Computed values

r2SCAN gives an O atom (bonded to 4 In; 2.85 Å from the defect) at an O vacancy (charge +2; the missing O was bonded to 2 In and 1 Zn; nearest metals Zn at 2.0 Å, In at 2.4 Å, In at 2.5 Å, In at 3.4 Å and In at 3.5 Å) in amorphous InGaZnO_x (In/Ga/Zn molar ratio 5/1/3) (remark: not checked against measurements; a learned potential made the glass; without the cell's charged background, about 0.2 eV higher per unit of positive charge; with the core hole its sign may differ) an initial-state ΔBE(O 1s) vs. the O mean in the defect-free film of -0.18 eV and an initial-state contribution to the O 1s binding energy shift, referenced to the same atom with no defect present of 0.14 eV.